DFT results

Within HSE06, Y on Al's site next to Zn on Al's site in alpha-Al2O3 (space group R-3c) (charge 0, spin 1/2, about C1 symmetry, nucleus: Al with 6 O at 1.82 to 1.98 Å, 1.98 Å from the atom with the most spin) (remark: the isotropic part lacks core polarization) is found to have a ²⁷Al isotropic hyperfine coupling constant of -13.2 MHz and a ²⁷Al anisotropic hyperfine constant b (A∥ = a + 2b) of 0.66 MHz.
The yttrium–hydrogen complex (Y_Al–H_i) in wurtzite aluminium nitride (charge 0, spin 1/2, about Cs symmetry, nucleus: Al with 4 N at 1.87 to 1.89 Å, 4.08 Å from the atom with the most spin) was studied in PBEsol on HSE06 geometries (remark: this charge is never the stable one; the isotropic part lacks core polarization), where its ²⁷Al isotropic hyperfine coupling constant equals 17.1 MHz and its ²⁷Al anisotropic hyperfine constant b (A∥ = a + 2b) equals 1.53 MHz.